Calculated properties

[r2SCAN+rVV10] MgAgGe (P4/nmm): density = 6.07 g/cm³, cohesive energy = 3.10 eV/atom, states at Fermi level = 0.289 per eV per atom
[r2SCAN] VSbO4 (C2, monoclinic): computed least direct gap = 2.03 eV
[r2SCAN] Tl2Sb (thallium antimonide) (I4/mmm, tetragonal): density = 9.48 g/cm³, energy above competing phases = 63 meV/atom, cohesive energy = 2.21 eV/atom, states at Fermi level = 0.31 per eV per atom
[r2SCAN] Li3TiSbO6 (C2): volume = 10.3 Å³ per atom
[evGW0 from PBE] RbO2H (Cmc21): least direct gap by evGW0 = 6.76 eV
[r2SCAN] RbSn(CO3)F (Cm, monoclinic): formation energy = -1.87 eV per atom
[HSE06+D3] MoTeBr (P-1, triclinic): computed least direct gap = 1.16 eV, density = 7.27 g/cm³, energy above competing phases = 109 meV/atom
[r2SCAN+rVV10] ScInS2 (scandium indium sulfide) (R-3m, rhombohedral): net magnetic moment = 0.00 μB per atom
[r2SCAN] TiW3 (Fm-3m): density = 15.77 g/cm³, energy above competing phases = 35 meV/atom, cohesive energy = 7.19 eV/atom, states at Fermi level = 0.78 per eV per atom
[r2SCAN+rVV10] SeO2 (Pna21, orthorhombic): formation energy = -0.72 eV per atom [observed: SeO2 (P42/mbc): formation enthalpy -230 kJ/mol (298 K)]
[PBEsol] Pd2BiSb (P-6m2), wavelength: 633, thickness: 10: least plasma energy over polarisations = 6.47 eV, reflectance at 633 nm = 72 %, plasmonic quality −ε1/ε2 at 633 nm = 1.00, lightness L* = 85, redness a* = 0.00, yellowness b* = 9
[r2SCAN+rVV10] RbMgCl3 (P63/mmc): formation energy = -2.30 eV per atom
[r2SCAN] intermetallic Ti2MoPdCd (I4mm, tetragonal): formation energy = -0.34 eV per atom
[r2SCAN] CaNiZnSi (Cmcm): net magnetic moment = 0.00 μB per atom
[r2SCAN] (NH4)3Si4H8Cl3 (P2, monoclinic): density = 1.35 g/cm³, energy above competing phases = 37 meV/atom, cohesive energy = 3.16 eV/atom
[r2SCAN] Nb22Cd5C22 (niobium cadmium carbide) (I4/mmm, tetragonal): volume = 12.4 Å³ per atom